Formula, System, Functional, Remark, C_Q (e²qQ/h) of ¹⁷O [MHz], Quadrupole asymmetry parameter η
a-InZnO (In:Zn = 2:1), "O atom (bonded to 3 In and 1 Zn; 2.61 Å from the defect) at interstitial H (charge -1; as H on metal; nearest metals In at 1.9 Å, In at 1.9 Å, In at 2.5 Å, In at 3.1 Å and In at 3.4 Å)", r2SCAN, such values missed their lab check; a learned potential made the glass; the structure isn't a minimum in HSE06; usually not the lowest form at this charge; includes a lasting rearrangement of the glass, 3.28, 0.89